BaSO4 (space group Pnma)
functional: DFT (r2SCAN)
F$_{vib}$(50 K): 85 meV per atom
F$_{vib}$(100 K): 82 meV per atom
F$_{vib}$(200 K): 69 meV per atom
F$_{vib}$(298 K): 49 meV per atom
F$_{vib}$(600 K): -43 meV per atom
F$_{vib}$(1000 K): -217 meV per atom

KMn(SeO$_4$)$_2$ (space group P$\bar{1}$, #2)
functional: DFT (r2SCAN)
F$_{vib}$(50 K): 70 meV per atom
F$_{vib}$(100 K): 68 meV per atom
F$_{vib}$(200 K): 56 meV per atom
F$_{vib}$(298 K): 37 meV per atom
F$_{vib}$(600 K): -56 meV per atom
F$_{vib}$(1000 K): -235 meV per atom

KV(SO4)2 (space group R-3)
functional: r²SCAN+U
F$_{vib}$(50 K): 91 meV per atom
F$_{vib}$(100 K): 89 meV per atom
F$_{vib}$(200 K): 80 meV per atom
F$_{vib}$(298 K): 64 meV per atom
F$_{vib}$(600 K): -15 meV per atom
F$_{vib}$(1000 K): -171 meV per atom

Zr3SiO8 (space group I-42m)
functional: DFT (r2SCAN)
F$_{vib}$(50 K): 79 meV per atom
F$_{vib}$(100 K): 78 meV per atom
F$_{vib}$(200 K): 71 meV per atom
F$_{vib}$(298 K): 58 meV per atom
F$_{vib}$(600 K): -16 meV per atom
F$_{vib}$(1000 K): -167 meV per atom

CuBO2 (space group I-42d)
functional: DFT (r2SCAN)
F$_{vib}$(50 K): 92 meV per atom
F$_{vib}$(100 K): 91 meV per atom
F$_{vib}$(200 K): 83 meV per atom
F$_{vib}$(298 K): 69 meV per atom
F$_{vib}$(600 K): -4 meV per atom
F$_{vib}$(1000 K): -151 meV per atom

AgMnCr4Se8 (space group F-43m)
functional: DFT (r2SCAN)
F$_{vib}$(50 K): 30 meV per atom
F$_{vib}$(100 K): 26 meV per atom
F$_{vib}$(200 K): 7 meV per atom
F$_{vib}$(298 K): -23 meV per atom
F$_{vib}$(600 K): -159 meV per atom
F$_{vib}$(1000 K): -398 meV per atom

Ba$_2$HI$_2$F (space group P$\bar{4}$m2, #115)
functional: r²SCAN+rVV10
F$_{vib}$(50 K): 39 meV per atom
F$_{vib}$(100 K): 33 meV per atom
F$_{vib}$(200 K): 8 meV per atom
F$_{vib}$(298 K): -27 meV per atom
F$_{vib}$(600 K): -174 meV per atom
F$_{vib}$(1000 K): -426 meV per atom

RbBi$_3$S$_5$ (space group Pnma, #62)
functional: r²SCAN+rVV10
F$_{vib}$(50 K): 25 meV per atom
F$_{vib}$(100 K): 18 meV per atom
F$_{vib}$(200 K): -8 meV per atom
F$_{vib}$(298 K): -44 meV per atom
F$_{vib}$(600 K): -201 meV per atom
F$_{vib}$(1000 K): -467 meV per atom

K$_2$Mg$_3$Cl$_8$ (space group C2/m, #12)
functional: r²SCAN+rVV10
F$_{vib}$(50 K): 32 meV per atom
F$_{vib}$(100 K): 28 meV per atom
F$_{vib}$(200 K): 9 meV per atom
F$_{vib}$(298 K): -20 meV per atom
F$_{vib}$(600 K): -154 meV per atom
F$_{vib}$(1000 K): -390 meV per atom

normal spinel magnesium orthostannate (space group Fd$\bar{3}$m, #227)
functional: DFT (r2SCAN)
F$_{vib}$(50 K): 72 meV per atom
F$_{vib}$(100 K): 71 meV per atom
F$_{vib}$(200 K): 65 meV per atom
F$_{vib}$(298 K): 52 meV per atom
F$_{vib}$(600 K): -24 meV per atom
F$_{vib}$(1000 K): -179 meV per atom

α-PbO2-type germania
functional: DFT (r2SCAN)
F$_{vib}$(50 K): 85 meV per atom
F$_{vib}$(100 K): 84 meV per atom
F$_{vib}$(200 K): 80 meV per atom
F$_{vib}$(298 K): 69 meV per atom
F$_{vib}$(600 K): 5 meV per atom
F$_{vib}$(1000 K): -133 meV per atom

BaMgTe$_2$ (space group Pnma, #62)
functional: r²SCAN+rVV10
F$_{vib}$(50 K): 19 meV per atom
F$_{vib}$(100 K): 11 meV per atom
F$_{vib}$(200 K): -19 meV per atom
F$_{vib}$(298 K): -60 meV per atom
F$_{vib}$(600 K): -232 meV per atom
F$_{vib}$(1000 K): -519 meV per atom

CaGa2S4 (space group Cccm)
functional: DFT (r2SCAN)
F$_{vib}$(50 K): 40 meV per atom
F$_{vib}$(100 K): 37 meV per atom
F$_{vib}$(200 K): 21 meV per atom
F$_{vib}$(298 K): -4 meV per atom
F$_{vib}$(600 K): -124 meV per atom
F$_{vib}$(1000 K): -341 meV per atom

Y2SiCl2 (space group P-3m1)
functional: r²SCAN+rVV10
F$_{vib}$(50 K): 32 meV per atom
F$_{vib}$(100 K): 29 meV per atom
F$_{vib}$(200 K): 11 meV per atom
F$_{vib}$(298 K): -17 meV per atom
F$_{vib}$(600 K): -147 meV per atom
F$_{vib}$(1000 K): -378 meV per atom

Ag$_2$PdRuF$_8$ (space group P$\bar{1}$, #2)
functional: DFT (r2SCAN)
F$_{vib}$(50 K): 44 meV per atom
F$_{vib}$(100 K): 40 meV per atom
F$_{vib}$(200 K): 22 meV per atom
F$_{vib}$(298 K): -5 meV per atom
F$_{vib}$(600 K): -128 meV per atom
F$_{vib}$(1000 K): -349 meV per atom

BaMg3(P2O7)2 (space group P21/c)
functional: DFT (r2SCAN)
F$_{vib}$(50 K): 93 meV per atom
F$_{vib}$(100 K): 92 meV per atom
F$_{vib}$(200 K): 85 meV per atom
F$_{vib}$(298 K): 72 meV per atom
F$_{vib}$(600 K): 2 meV per atom
F$_{vib}$(1000 K): -143 meV per atom

BaHo$_2$PdO$_5$ (space group P4/mbm, #127)
functional: DFT (r2SCAN)
F$_{vib}$(50 K): 52 meV per atom
F$_{vib}$(100 K): 50 meV per atom
F$_{vib}$(200 K): 36 meV per atom
F$_{vib}$(298 K): 14 meV per atom
F$_{vib}$(600 K): -92 meV per atom
F$_{vib}$(1000 K): -290 meV per atom

FeSeS (space group P2$_1$/c, #14)
functional: DFT (r2SCAN)
F$_{vib}$(50 K): 50 meV per atom
F$_{vib}$(100 K): 49 meV per atom
F$_{vib}$(200 K): 39 meV per atom
F$_{vib}$(298 K): 21 meV per atom
F$_{vib}$(600 K): -74 meV per atom
F$_{vib}$(1000 K): -259 meV per atom

HfZr$_2$C$_3$ (space group P$\bar{3}$m1, #164)
functional: DFT (r2SCAN)
F$_{vib}$(50 K): 69 meV per atom
F$_{vib}$(100 K): 67 meV per atom
F$_{vib}$(200 K): 60 meV per atom
F$_{vib}$(298 K): 45 meV per atom
F$_{vib}$(600 K): -36 meV per atom
F$_{vib}$(1000 K): -199 meV per atom

Ca$_2$TiO$_4$ (space group Pnma, #62)
functional: DFT (r2SCAN)
F$_{vib}$(50 K): 66 meV per atom
F$_{vib}$(100 K): 64 meV per atom
F$_{vib}$(200 K): 56 meV per atom
F$_{vib}$(298 K): 40 meV per atom
F$_{vib}$(600 K): -45 meV per atom
F$_{vib}$(1000 K): -214 meV per atom

perovskite gadolinium chromite
functional: r²SCAN+U
F$_{vib}$(50 K): 66 meV per atom
F$_{vib}$(100 K): 65 meV per atom
F$_{vib}$(200 K): 56 meV per atom
F$_{vib}$(298 K): 40 meV per atom
F$_{vib}$(600 K): -44 meV per atom
F$_{vib}$(1000 K): -211 meV per atom

TaW$_3$ (space group P2/m, #10)
functional: DFT (r2SCAN)
F$_{vib}$(50 K): 30 meV per atom
F$_{vib}$(100 K): 27 meV per atom
F$_{vib}$(200 K): 9 meV per atom
F$_{vib}$(298 K): -19 meV per atom
F$_{vib}$(600 K): -150 meV per atom
F$_{vib}$(1000 K): -384 meV per atom

MgZnTe2 (space group I-42d)
functional: r²SCAN+rVV10
F$_{vib}$(50 K): 26 meV per atom
F$_{vib}$(100 K): 20 meV per atom
F$_{vib}$(200 K): -5 meV per atom
F$_{vib}$(298 K): -41 meV per atom
F$_{vib}$(600 K): -193 meV per atom
F$_{vib}$(1000 K): -455 meV per atom

Cd2SnSiP4 (space group I-4)
functional: DFT (r2SCAN)
F$_{vib}$(50 K): 42 meV per atom
F$_{vib}$(100 K): 39 meV per atom
F$_{vib}$(200 K): 22 meV per atom
F$_{vib}$(298 K): -4 meV per atom
F$_{vib}$(600 K): -125 meV per atom
F$_{vib}$(1000 K): -343 meV per atom